{"formula": "conversion of [Cu(H2O)6]²⁺ to [Cu(C3H4N2)(H2O)4]²⁺ in water with uptake of one C3H4N2 and loss of 2 H2O", "case": "ligand, in any protonation state: imidazole", "xc": "ωB97M-V/SMD//B3LYP-D4 with 12 explicit outer waters", "remark": "this method missed its lab check; the method's mean absolute error on like measurements is 1.8 log units", "log10 K_assoc at T = 25 °C": 5.6, "Δ_rG° at 25 °C [kJ/mol]": -31.7}
{"formula": "hydroxylated (-111) surface of monoclinic HfO2 with 2.3 terminal OH/nm² and 2.3 bridging OH/nm²", "case": "band of the skeletal bend at C bonded to C and three F (mixed with the skeletal bend at Hf bonded to seven O; skeletal bend at C bonded to C and two O; the 4th highest in wavenumber of 4 such; one mode per cell) at the reacting site after the step OH* + CF3COOH → O2CCF3* + H2O, in-plane cell area of 1.3 nm²", "xc": "r²SCAN+rVV10", "remark": "such values missed their lab check in r2SCAN+rVV10; the product may have lower forms", "harmonic normal-mode frequency [cm-1]": 330, "harmonic vibrational frequency upon H-to-D isotopic substitution [cm-1]": 330}